[SCAN] Sr2PdGa3 [Pmm2]: theoretical band gap = 0.00 eV
[r2SCAN meta-GGA] Na2AgCuTe2 [P-6m2]: formation energy from the elements = -0.59 eV atom⁻¹
[TPSS] CsRbK2CuAs2 [R3m] (remark: doubtful: it includes the strain energy of another functional's geometry): formation energy from the elements = -0.30 eV atom⁻¹
[r2SCAN meta-GGA] Zr2PdAu [P4/mmm]: formation energy from the elements = -0.56 eV atom⁻¹
[GFN1-xTB (tight binding)] Ga3BP4 [Amm2]: bulk modulus B = 83 GPa
[HSE06 hybrid DFT] Ga3AlBN5 [R3m]: theoretical lowest direct bandgap = 3.818 eV
[PET-MAD-S 1.6 (machine-learned potential)] Cu2AlBSe4 [I-4], +1.5% strain applied along the [001] axis: lowest optical-branch frequency at the BZ center (negative for an imaginary mode) = 69.46 cm^-1
[optPBE-vdW] SrCaAg2Ga2 [P-3m1]: lowest optical-branch frequency at the BZ center (negative for an imaginary mode) = 64.46 cm^-1
[SevenNet-l3i5 (machine-learned potential)] Li2PtO3 [C2/m], at 10 GPa: atomic volume = 8.9 Å^3/atom
[MACE-MPA-0 (machine-learned potential)] B3 beryllium telluride: atomic volume = 23.2 Å^3/atom
[PET-OMat-S+D3(BJ) (machine-learned potential)] ZrSHCl [R3m], +1.2% strain applied along the [1-100] axis: lowest optical-branch frequency at the BZ center (negative for an imaginary mode) = 181.5 cm^-1
[HSE06 hybrid DFT] MgCN2 (magnesium cyanamide) [R-3m], +1% strain applied along the [0001] axis: atomic volume = 10.9 Å^3/atom
[r2SCAN meta-GGA] CaAu2Ge2 [I4/mmm] (remark: doubtful): lowest optical-branch frequency at the BZ center (negative for an imaginary mode) = 13.20 cm^-1
[HSE06 hybrid DFT] Sr2MnO4 [I4/mmm], biaxially strained by +2.4% in the (100) plane (remark: not the ground state): theoretical band gap = 1.07 eV
[r2SCAN meta-GGA] ZrRhPt [P63/mmc]: bulk resistivity at room temperature = 39.1 uOhm cm
[HSE12s] In2B3As3Sb2 [Imm2], pressurized to 16 GPa: DOS near EF (about ±0.2 eV) = 0.307 states/eV per atom